{"compound": "cubic GaRhMn2", "space_group": "F-43m, cubic", "system": "neutral Rh monovacancy, 32 atoms per supercell", "method": "r²SCAN", "remark": "not the ground state", "density of states within about 0.4 eV of the Fermi level [states/eV per atom]": 0.435, "spin polarisation near the Fermi level [%]": -10.43, "net spin moment of the cell [μB]": 62.41, "largest spin moment on one atom [μB]": 3.920}
{"compound": "cubic Cr2Mo", "space_group": "Fd-3m, cubic", "method": "optB86b-vdW", "density of states within about 0.4 eV of the Fermi level [states/eV per atom]": 1.354}
{"compound": "Y5Ge3", "space_group": "P63/mcm", "system": "neutral Xe interstitial, 32-atom cell", "method": "PBEsol", "density of states within about 0.4 eV of the Fermi level [states/eV per atom]": 0.694}
{"compound": "monoclinic Sn3Mo2Te10", "space_group": "C2/m, monoclinic", "method": "PBEsol", "density of states within about 0.4 eV of the Fermi level [states/eV per atom]": 0.578}
{"compound": "rhombohedral Co2IrSc4", "space_group": "R-3m, rhombohedral", "system": "Al-for-Co substitution, sublattice concentration 1/8", "method": "r²SCAN", "density of states within about 0.4 eV of the Fermi level [states/eV per atom]": 0.569}
{"compound": "rhombohedral In2Ti5N3", "space_group": "R-3m, rhombohedral", "method": "r²SCAN+D3(BJ)", "density of states within about 0.4 eV of the Fermi level [states/eV per atom]": 0.494}
{"compound": "tetragonal PtTa4", "space_group": "I4/m, tetragonal", "system": "neutral Pt monovacancy, 25 atoms per supercell", "method": "HSE06", "density of states within about 0.4 eV of the Fermi level [states/eV per atom]": 0.607}
{"compound": "hexagonal Sn3Pt2", "space_group": "P63/mmc, hexagonal", "system": "vanadium-for-Sn substitution (6-fold site), x_V = 16.7%", "method": "r²SCAN", "density of states within about 0.4 eV of the Fermi level [states/eV per atom]": 0.489, "spin polarisation near the Fermi level [%]": 13.11, "net spin moment of the cell [μB]": 2.13, "largest spin moment on one atom [μB]": 2.371}
{"compound": "rhombohedral BiInO2", "space_group": "R-3m, rhombohedral", "method": "r²SCAN", "density of states within about 0.4 eV of the Fermi level [states/eV per atom]": 0.128}
{"compound": "tetragonal IrThSi3", "space_group": "I4mm, tetragonal", "system": "Ga-for-Si substitution (5-fold site), 16.7% Ga-doped, at a (001) biaxial strain of -2% (ordered structure's axes)", "method": "LDA", "density of states within about 0.4 eV of the Fermi level [states/eV per atom]": 0.402}
{"compound": "tetragonal Al4CuPd2", "space_group": "P4/mmm, tetragonal", "method": "TM", "density of states within about 0.4 eV of the Fermi level [states/eV per atom]": 0.306}
{"compound": "orthorhombic AlTa5Si2", "space_group": "Fmmm, orthorhombic", "method": "rMS-RPBEl", "density of states within about 0.4 eV of the Fermi level [states/eV per atom]": 0.285}
{"compound": "trigonal NbHf4TiC6", "space_group": "P3m1, trigonal", "method": "WC", "density of states within about 0.4 eV of the Fermi level [states/eV per atom]": 0.210}
{"compound": "rhombohedral PtSrBaGe", "space_group": "R3m, rhombohedral", "system": "Ga-for-Ge substitution, sublattice concentration 1/7", "method": "r²SCAN", "density of states within about 0.4 eV of the Fermi level [states/eV per atom]": 0.724}
{"compound": "bcc Fe", "space_group": "Im-3m", "system": "Be substituting for Fe, 1 in 32", "method": "OFR2", "density of states within about 0.4 eV of the Fermi level [states/eV per atom]": 0.960, "spin polarisation near the Fermi level [%]": 7.33, "net spin moment of the cell [μB]": 72.01, "largest spin moment on one atom [μB]": 2.506}
{"compound": "hexagonal TaB2", "system": "Ce-for-Ta substitution, x_Ce = 25%", "method": "LDA", "density of states within about 0.4 eV of the Fermi level [states/eV per atom]": 0.419}